* boron at the Σ5 [001](210) symmetrical tilt grain boundary in fcc rhodium, interstitial, 6.19 solute atoms per nm²: DFT-r2SCAN (remark: the solute changed the boundary's structure) closest B-Rh approach 2.15 Å, Bader charge qB of the B impurity 0.14 e, expansion normal to the boundary relative to the clean boundary 0.16 Å